We ran r2SCAN on TmAgSn (P63mc) (remark: metallic, and in good metals electrons carry most of the heat) and found that its Wiedemann–Franz estimate of κe at room temperature is 26 W m-1 K-1, its Pugh's ratio B/G is 1.78, its longitudinal sound velocity is 3.86 km s⁻¹, its shear sound velocity is 2.19 km s⁻¹, its average acoustic velocity is 2.43 km s⁻¹, its Debye temperature is 254 K and its minimum lattice thermal conductivity is 0.57 W m-1 K-1.
When Cu4Zn4Al (I4/mmm) is calculated with r2SCAN, the calculated bandgap energy is 0.00 eV.
When GaF3 (Im-3) is calculated with r2SCAN, the E above hull is 9 meV atom⁻¹, the atomization energy per atom is 4.26 eV per atom and the density is 4.33 g/cc. In the lab, GaF3 (R-3c) shows a cohesive energy of 4.35 eV per atom (heats of formation). In the lab, GaF3 (rhombohedral, R-3c) shows a density of 4.47 g/cm³.
We ran r2SCAN on ThIr2Zn2 (P4/mmm) and found that its intensity reflection coefficient at 450 nm is 51 %, its intensity reflection coefficient at 550 nm is 62 %, its intensity reflection coefficient at 633 nm is 60 % and its intensity reflection coefficient at 650 nm is 59 %.